Simulation summary

crystal; space group; system; functional; remark; result
ordered Ga0.625Al0.375As0.875Sb0.125; Pm; In-on-Al substitution (site 1 of 3), 1 of 6 replaced; DFT-HSE06; -; "calculated widest gap near the Fermi level 1.054 eV; calculated gap between filled and empty levels 1.054 eV"
Zr2TiCo3Cu6; Fmmm; -; BEEF-vdW; -; "density of states within about 0.4 eV of the Fermi level 0.431 states/eV per atom; energy of mixing from ZrCoCu2 and TiCoCu2 in the I4/mmm structure 8.242 meV/atom"
RbGdO2; R-3m; (11-20) facet, 5.3 Å slab; HISS; -; calculated band gap 3.00 eV
Ba4Te2PS7; P1; dopants close together; DFT-PBEsol; doubtful: the reference from which the result counts may be unsound; interaction energy of the pair (negative for attraction) -3.973 eV
BaPtTeO6; P312; (11-20) facet, 5.3 Å slab; r²SCAN+rVV10; doubtful: the cells may differ in a second way, such as a distortion that only some of them made, so their differences needn't come from the stated change; ionization energy 6.14 eV
MgIn2As2; P63/mmc; (10-10) facet, 10.5 Å slab; HSE12s; doubtful; density of states within about 0.2 eV of the Fermi level 0.531 states/eV per atom
Cd2Hg2SeTe3; Pmm2; neutral Te vacancy (site 1 of 2), 32-atom cell, from the pure elements; DFT-r2SCAN; -; formation energy 1.83 eV
Sr2Ni3RuGe4; C222; -; MACE-MPA-0 (machine-learned potential); -; elastic Debye temperature 292.8 K
Sc2Cu2Bi; P4/mbm; (101) surface, 6.7 Å film; DFT-r2SCAN; -; density of states within about 0.2 eV of the Fermi level 0.591 states/eV per atom
Ti3Mn8Al; P3m1; -; DFT (LDA); -; density of states within about 0.4 eV of the Fermi level 1.152 states/eV per atom
Co3PtCu4; P2/m; neutral Cu-on-Pt antisite, 32-atom cell, from the pure elements; DFT-PBEsol; -; formation energy 0.27 eV
Y6PSe3S2; C2/m; (010) facet, 11.8 Å slab; DFT-r2SCAN; -; density of states within about 0.2 eV of the Fermi level 0.410 states/eV per atom
La2SeF2Cl2; R-3m; two-dimensional crystal, thickness 1 layer; rev-vdW-DF2; -; ionization energy 6.85 eV
Sr4SbTe2Cl; I4/mmm; -; DFT-PBEsol; doubtful; "mean electronic relative permittivity 6.737; long-wavelength refractive index (mean over directions) 2.596"
zinc-blende BeS; F-43m; Mn substituting for Be, 1 in 27; HLE16; -; "net spin moment of the cell 5.003 μB; largest spin moment on one atom 4.476 μB"
Sc3P; Pnma; (010) facet, 8.3 Å slab; DFT-PBEsol; -; work function 3.27 eV